Compound & Space group & Case & Theory & Remark & Result \\
\hline
polar orthorhombic (Pca21) Hf$_{0.5}$Zr$_{0.5}$O$_{2}$ with La on 6.25% of the cation sites and compensating vacancies on 1.56% of the O sites & - & (111) layer under equibiaxial strain of 0%, one Hf$_{15}$Zr$_{15}$La$_{2}$O$_{63}$ special quasi-random cell, domain-wall-free switching with interchange of spacer and polar sublayers & r2SCAN+rVV10 & not checked against measurements & reaction energy of polarization switching, E$_{final}$ − E$_{initial}$, without dopant rearrangement 29.6 meV per formula unit; c-axis spontaneous polarization, half the polarization change on switching 46.5 μC/cm2; P$_{s}$ (⊥ film plane) 27.0 μC/cm2 \\
gaseous SiMe2(SMe)⁺ & - & singlet, cation of: (methanethiolato)dimethylsilicon & ωB97X-D3(BJ) & - & Hirshfeld charge q(Si) 0.58 e; net charge on each methyl ligand from Hirshfeld population analysis 0.10 e; Hirshfeld charge on the methanethiolato ligand 0.23 e \\
cubic yttrium oxide & Ia$\bar{3}$ & point defect La$_{\mathrm{Y}}$, lattice site of multiplicity 8 and Wyckoff letter a, bonded to 6 O, bond lengths averaging 2.28 Å & DD-RSH-CAM & this charge state isn't settled & distance between La and its nearest neighbor O in the +2 charge state 2.28 Å; off-center displacement of La (charge state +2) 0.44 Å; distance between La and its nearest neighbor O in the +1 charge state 2.39 Å; off-center displacement of La (charge state +1) 0.01 Å; distance between La and its nearest neighbor O in the -1 charge state 2.39 Å; off-center displacement of La (charge state -1) 0.15 Å \\
reduced-density amorphous InGaZnO$_{4}$ (ρ = 5.53 g cm⁻³) & - & In atom (neighbours O at 2.06, 2.08, 2.12, 2.21, 2.34 and 2.44 Å; nearest metal Ga at 3.06 Å; 2.89 Å from the defect) at interstitial H (charge 0; as H on metal; nearest metals Zn at 1.8 Å, In at 2.4 Å, Zn at 2.5 Å, In at 2.9 Å and Ga at 3.2 Å) & r2SCAN & a learned potential made the glass; this form is never the stable one in HSE06 & integrated s spin density within the atom's PAW sphere -0.001 electrons; l = 1 projected spin population in the atom's PAW augmentation sphere -0.001 electrons; d-orbital spin population in the atom's PAW sphere 0.000 electrons \\
bare Ru(0001) surface & - & Cl atom (bonded to Mo, and to 2 Ru of the surface; one of 2 alike) of intact adsorbed MoCl5, areal coverage of 0.99 per square nanometer & r2SCAN on r2SCAN+rVV10 geometries & - & ground-state q$_{Bader}$(Cl) -0.49 e; Q$_{Bader}$ of Cl (final state, incl. core-hole charge) -0.03 e; screening electrons gained by the adsorbate with the core hole (Bader count, which overstates charge transfer) 0.67 \\
a free-standing (10-10) film of 3 cation layers cut from wurtzite (P63mc) ZnO & - & bare & r2SCAN+rVV10 & not checked against measurements & E$_{surf}$ (mean of both faces) 1.27 J m-2; energy above the bulk wurtzite phase (P63mc) 445.8 meV per cation; size of the vacuum-level shift from one face to the other 0.01 eV \\
substrate-free cubic CeO$_{2}$ film (Fm-3m fluorite phase, (110) orientation, 8 cation layers) & - & ε$_{xx}$ = ε$_{yy}$ = -2%, clean slab & HSE06 on r2SCAN+rVV10 geometries & this method missed its lab check; the k-mesh can miss a band edge & IP (bulk VBM, average of both sides) 6.01 eV \\
solid Zr(C6H8B)(C7H7) (C6H8B has SMILES CB1C=C[CH-]C=C1, C7H7 has SMILES C1=CC=C[CH-]C=C1) & - & 8-formula-unit primitive cell of the Pbca molecular solid & r2SCAN+rVV10//rev-vdW-DF2 & the same calculation in rev-vdW-DF2 missed its lab check on differences between like compounds & sublimation energy at 0 K without ZPE 121.2 kJ mol⁻¹; ΔH$_{sub}$(298 K) estimated as ΔE$_{static}$ − 2RT 116.2 kJ mol⁻¹ \\
boron phosphide (BP) & F$\bar{4}$3m & full 60° dislocation, Burgers vector 1/2⟨110⟩, line along ⟨110⟩, glide plane (111), core structure: glide set, with a 5/7 ring and a single period, dipole array with cores 16 Å apart & HSE06 on r2SCAN geometries & not checked against measurements; the cell has little or no gap, so it may not be converged; an electronic state is unsure & E/L (core + elastic), B/P core average 2.110 eV/Å \\
β-Si$_{3}$N$_{4}$(0001) with Cl and NH coverages of 6.0 and 6.0 nm⁻² & - & (dimethylamino)trimethylsilane adsorbed, surface cell area 1.50 nm² & transition-state theory on r2SCAN+rVV10 & not checked against measurements & log10 k$_{des}$ (k$_{des}$ in s⁻¹) for desorption of the intact molecule at 150 °C 12.8 \\
polar orthorhombic (Pca21) Hf0.5Zr0.5O2 with Y on 12.5% of the cation sites and Nb on 12.5% of the cation sites & - & stress-free, one quasi-random Hf12Zr12Y4Nb4O64 cell & PBEsol & - & mean static k value at fixed strain 26.8; long-axis (a) static dielectric constant, strain-clamped 23.1; κ along b (static, fixed strain) 29.5; static dielectric constant parallel to the polarization axis c at constant strain 27.6 \\
a-InZnO (In:Zn = 1:3) & - & In atom (bonded to 6 O at 2.10 to 2.63 Å), quenched structure 3, no defects & LAK on r2SCAN geometries & such values missed their lab check, which had only other elements; a learned potential made the glass & QCC C_Q for In-115 236 MHz \\